Calculated properties

At the PBEsol ΔSCF on HSE06 geometries level, a Si atom (bonded to 3 Si at 2.39 to 2.44 Å; 0.0 Å from the defect's centre; 0.5 Å into the Si from the interface) at a Si dangling bond (backed by three Si, a model of the Pb1 centre) (charge -1; 0.5 Å into the Si from the interface) in a stack of SiO2 on Si(001) (model 4) (remark: atoms' shifts narrowly missed their lab check; one small model of the interface; the frozen core made Si's shifts 12% too large in test molecules) shows a Si 2p BE shift vs. the same atom without the defect of -1.34 eV, a contribution of initial-state effects to the silicon 2p XPS shift compared with the same atom without the defect of -1.07 eV and a ΔEB^final(Si 2p), screening term only, vs. the same atom without the defect of -0.27 eV.